Calculated properties

compound & system & theory & remark & resonance frequency for phonon scattering [THz] \\
\hline
3C-SiC & palladium substituting for silicon ($\mathrm{Pd_{Si}}$), charge +2 & HSE06 (partly with r²SCAN force constants) + T-matrix & not checked against measurements; the defect's scattering is probably a little low; a weak resonance can come from the cell's size; from a small supercell, whose images affect the defect strongly & 4.3 \\